Computed values

We ran HSE06 on orthorhombic MgCaBaTe3 in Cmcm, no. 63 (biaxially strained by -1.5% in the (100) plane) and found that its calculated lowest direct bandgap is 2.267 eV.